Q: What does DFT-PBEsol give for the neutral O interstitial in Y2PtZn intermetallic [P4/mmm, #123] (32-atom cell)?
A: The density of states within about 0.4 eV of the Fermi energy is 0.593 states/eV per atom.

Task: estimate the DFT-PBE result for a neutral Al monovacancy (site 4 of 4) in Ti2NbAl9 intermetallic [P-1, #2] (24-atom cell) (remark: doubtful: it relaxed to a cell whose proportions differ from the given one's by over 8%).
Answer: density of states within about 0.4 eV of the Fermi energy 0.533 states/eV per atom

Task: estimate the DFT-PBE result for tantalum niobium nitride (Ta2NbN3) [P3, #143].
Answer: density of states within about 0.4 eV of the Fermi energy 0.114 states/eV per atom

Task: estimate the DFT-PBE result for Sn substituting for Hf in rock-salt HfN [Fm-3m] (6.25% Sn).
Answer: density of states within about 0.4 eV of the Fermi energy 0.290 states/eV per atom